Simulation summary

We ran DFT-PBEsol on the lanthanum aluminum telluride La2Al2Te (No. 166) and found that its lowest optical-branch frequency at the BZ center (negative for an imaginary mode) is 101.1 cm⁻¹, its phonon-limited basal-plane resistivity at 300 K is 45.23 uOhm cm, its c-axis resistivity due to electron-phonon scattering at 300 K is 56.78 uOhm cm, its electron-phonon mass enhancement parameter λ is 0.262 and its electronic mean free path at T = 300 K is 7.461 nm.
When intermetallic AuPt2Zn (No. 119) is calculated with DFT (r2SCAN), the E_f is -0.21 eV per atom.
When intermetallic AuCu3Zn4 (No. 123) is calculated with WC, the density of states within about 0.2 eV of the Fermi energy is 0.246 states/eV per atom.
When Na2In3BrCl4 (No. 12) is calculated with mBEEF (remark: doubtful: it includes the strain energy of another functional's geometry), the E_mix (ref. Na2In3Br5 and Na2In3Cl5, both C2/m) is -4.817 meV atom⁻¹.
When RhNiAl2 (Fm-3m) is calculated with RPA@r2SCAN, the E_f is -0.79 eV per atom.
When Ni5PTe2 (I4/mmm) is calculated with rVV10, the density of states within about 0.2 eV of the Fermi energy is 0.680 states/eV per atom, the modulus of rigidity (Hill average) is 21.59 GPa, the E_Hill is 56.18 GPa, the stiffness matrix element C11 is 129.6 GPa, the stiffness matrix element C12 is -11.09 GPa and the stiffness matrix element C13 is 34.22 GPa.
We ran rVV10 on bismuthinite (Bi2S3) (No. 62) and found that its lowest optical-branch frequency at the BZ center (negative for an imaginary mode) is 16.64 cm⁻¹.
We ran PET-MAD-S 1.6+D3(BJ) (machine-learned potential) on ordered Ga0.5Al0.5As0.5Sb0.5 (No. 26) and found that its mean atomic volume is 25.5 Å^3/atom.
We ran PET-MAD-S 1.6+D3(BJ) (machine-learned potential) on ordered YSc0.5In0.5N2 (No. 65) (remark: without LO-TO splitting) and found that its highest-frequency Γ mode without LO–TO splitting is 624 cm⁻¹.
We ran DFT (r2SCAN) on AgCuZnSiSe4 (No. 82) (+1% (100) biaxial strain) and found that its energy relative to the unstrained structure is 0.981 meV atom⁻¹ and its average in-plane stress (tensile positive) is 0.686 GPa.
When Si6GeCSn4 (No. 5) (+1.2% (001) biaxial strain) is calculated with DFT (r2SCAN), the mean atomic volume is 23.0 Å^3/atom.
When Na2HOCl (No. 99) is calculated with optB88-vdW, the electron effective mass m* is 0.43 mₑ.
We ran DFT (r2SCAN) on ordered Cd0.5Zn0.5S (No. 26) and found that its mean atomic volume is 22.3 Å^3/atom.
We ran LAK on the potassium silver gold telluride K2AgAuTe2 (No. 187) and found that its density of states within about 0.2 eV of the Fermi energy is 0.032 states/eV per atom.
When the cesium iridium selenide CsIrSe2 (No. 194) is calculated with PET-MAD-S 1.6 (machine-learned potential), the mean atomic volume is 25.5 Å^3/atom.
We ran DFT-PBEsol on intermetallic V5Ru3 (No. 65) and found that its E_f is -0.31 eV per atom.